First-principles data

DFT (PBEsol) gives half-Heusler YPtBi (uniaxial [001] strain of +0.8%) (remark: without LO-TO splitting) a highest phonon wavenumber at q = 0 (without LO–TO splitting) of 164 cm⁻¹.